As2 Ba1 Mn1 (I4/mmm, no. 139), under an applied pressure of 1.5 GPa; GAM; maximum local spin moment: 3.638 Bohr magnetons